DFT results

At the ωB97X-D3(BJ) level, gaseous HCO (name: formyl radical) shows a charge on the C atom from Hirshfeld population analysis (HPA) of 0.08 e, a charge on the O atom from Hirshfeld population analysis (HPA) of -0.16 e, a charge on the H atom from Hirshfeld population analysis (HPA) of 0.08 e, a Hirshfeld spin on C of 0.57, a Hirshfeld spin on O of 0.29 and a Hirshfeld spin on H of 0.14.

According to ωB97X-D3(BJ), gaseous CHCl2I⁺ (doublet, cation of: dichloroiodomethane) has a charge on the C atom from Hirshfeld population analysis (HPA) of 0.01 e, a charge on the H atom from Hirshfeld population analysis (HPA) of 0.10 e, a least positive Hirshfeld partial charge among the chlorine atoms of 0.12 e, a maximum Hirshfeld partial charge among the Cl atoms of 0.18 e, a charge on the I atom from Hirshfeld population analysis (HPA) of 0.58 e and a Hirshfeld spin on C of 0.01.

According to ωB97X-D3(BJ), gaseous CH2⁺ (doublet, cation of: methylene) has a charge on the C atom from Hirshfeld population analysis (HPA) of 0.58 e, a Hirshfeld (stockholder) charge of each H atom of 0.21 e, a Hirshfeld spin on C of 0.90 and a Hirshfeld atomic spin population of each H of 0.05.

At the ωB97X-D3(BJ) level, gaseous CF2Br⁺ (singlet, cation of: bromodifluoromethyl radical) shows a charge on the C atom from Hirshfeld population analysis (HPA) of 0.36 e, a Hirshfeld (stockholder) charge of each F atom of 0.11 e and a charge on the Br atom from Hirshfeld population analysis (HPA) of 0.42 e.

According to ωB97X-D3(BJ), gaseous CHFBr2⁻ (doublet, in loosely held pieces, anion of: dibromofluoromethane) has a charge on the C atom from Hirshfeld population analysis (HPA) of -0.04 e, a charge on the H atom from Hirshfeld population analysis (HPA) of 0.04 e, a charge on the F atom from Hirshfeld population analysis (HPA) of -0.10 e, a least positive Hirshfeld partial charge among the bromine atoms of -0.82 e, a maximum Hirshfeld partial charge among the Br atoms of -0.08 e and a Hirshfeld spin on C of 0.70.

According to ωB97X-D3(BJ), gaseous CHFBrI (name: bromofluoroiodomethane) has a charge on the C atom from Hirshfeld population analysis (HPA) of 0.01 e, a charge on the H atom from Hirshfeld population analysis (HPA) of 0.07 e, a charge on the F atom from Hirshfeld population analysis (HPA) of -0.08 e, a charge on the Br atom from Hirshfeld population analysis (HPA) of -0.02 e and a charge on the I atom from Hirshfeld population analysis (HPA) of 0.02 e.

According to ωB97X-D3(BJ), gaseous CFBr3⁺ (doublet, rearranged, cation of: tribromofluoromethane) has a charge on the C atom from Hirshfeld population analysis (HPA) of 0.09 e, a charge on the F atom from Hirshfeld population analysis (HPA) of 0.01 e, a least positive Hirshfeld partial charge among the bromine atoms of 0.18 e, a maximum Hirshfeld partial charge among the Br atoms of 0.36 e, a Hirshfeld spin on C of 0.02 and a Hirshfeld spin on F of 0.00.

At the ωB97X-D3(BJ) level, gaseous CClBrI2⁺ (doublet, rearranged, cation of: bromochlorodiiodomethane) shows a charge on the C atom from Hirshfeld population analysis (HPA) of -0.05 e, a charge on the Cl atom from Hirshfeld population analysis (HPA) of 0.10 e, a charge on the Br atom from Hirshfeld population analysis (HPA) of 0.13 e, a Hirshfeld (stockholder) charge of each I atom of 0.41 e, a Hirshfeld spin on C of 0.03 and a Hirshfeld spin on Cl of 0.00.

According to ωB97X-D3(BJ), gaseous CH2FI⁺ (doublet, cation of: fluoroiodomethane) has a charge on the C atom from Hirshfeld population analysis (HPA) of 0.10 e, a Hirshfeld (stockholder) charge of each H atom of 0.11 e, a charge on the F atom from Hirshfeld population analysis (HPA) of -0.02 e, a charge on the I atom from Hirshfeld population analysis (HPA) of 0.70 e, a Hirshfeld spin on C of 0.02 and a Hirshfeld atomic spin population of each H of 0.01.

At the ωB97X-D3(BJ) level, gaseous CFCl2Br⁻ (doublet, anion of: bromodichlorofluoromethane) shows a charge on the C atom from Hirshfeld population analysis (HPA) of -0.02 e, a charge on the F atom from Hirshfeld population analysis (HPA) of -0.11 e, a Hirshfeld (stockholder) charge of each Cl atom of -0.12 e, a charge on the Br atom from Hirshfeld population analysis (HPA) of -0.62 e, a Hirshfeld spin on C of 0.47 and a Hirshfeld spin on F of 0.05.

According to ωB97X-D3(BJ), gaseous CHFBr (name: bromofluoromethyl radical) has a charge on the C atom from Hirshfeld population analysis (HPA) of 0.00 e, a charge on the H atom from Hirshfeld population analysis (HPA) of 0.07 e, a charge on the F atom from Hirshfeld population analysis (HPA) of -0.07 e, a charge on the Br atom from Hirshfeld population analysis (HPA) of 0.00 e, a Hirshfeld spin on C of 0.68 and a Hirshfeld spin on H of 0.05.